Computed values

Crystal; Space group; Case; Theory; Result
Sc₂PdZn intermetallic; P4/mmm; -; HSEsol; calculated E_gap 0.00 eV
2H-niobium diselenide; P6₃/mmc; [1-100], [0001] shear strain component = +3%; HSE06+D3(BJ); frequency of the lowest Γ-point optical mode (negative values denote imaginary frequencies) 20.84 cm-1
CdLaYAl intermetallic; F-43m; -; MS1; V/N 27.0 Å³ per atom
LuZrTaO6; P42nm; -; SevenNet-l3i5 (machine-learned potential); "Voigt–Reuss–Hill shear modulus 84.45 GPa; Young's modulus (Voigt–Reuss–Hill average) 221.2 GPa; c11 240.1 GPa; c12 171.4 GPa; c13 134.6 GPa; c33 407.1 GPa"